formula  space group  theory  result
Al$_{2}$Pt$_{2}$IrMn$_{2}$  I4/mmm  r2SCAN  atomic volume 14.4 Å³ per atom
SnPtPrLi  F$\bar{4}$3m  r2SCAN  calculated density 8.60 g/cm3; energy relative to the most stable decomposition products 316 meV/atom; DOS at the Fermi level 0.56 per eV per atom